Simulation summary

interstitial S in the subsurface region of the Ni-terminated δ-Ni2Si (100) surface (with b < a < c, S loading of 1.9 atoms/nm², energetically preferred site down to 2.15 Å beneath the surface) was studied in rev-vdW-DF2 (remark: this method missed its lab check on pure metals; a host atom moved far off its site), where its energy referenced to sulfur adsorbed on the surface equals 2.44 eV.